First-principles data

[r2SCAN] YTh₄ (#71): D_calc = 10.47 g/cc, E_compound − E_competing phases = 37 meV atom⁻¹, cohesive energy (E_coh) = 5.54 eV atom⁻¹, DOS at the Fermi level = 1.35 per eV per atom